Simulation summary

compound & system & functional & remark & N 1s XPS peak position on a binding-energy scale zeroed at the adsorbate-free surface's vacuum level and calibrated with one measured line [eV] & N 1s binding energy shift relative to the substrate peak [eV] \\
\hline
β-Si3N4(0001) with 6.0 NH2 and 6.0 NH per nm² & surface N atom (bonded to 2 H and Si, and to Al of the adsorbate; donating an H bond to N; level with the adsorbate-free surface's top heavy atom; one of 2 alike) beside the adsorbed product of the step N-H* + AlMe2(OiPr) → N-AlMe(OiPr)* + CH4, coverage 0.67 per nm² & HSE06 ΔSCF on r2SCAN+rVV10 geometries & its lab check passed, but had no case like this; the product may have lower forms & 402.74 & 2.30 \\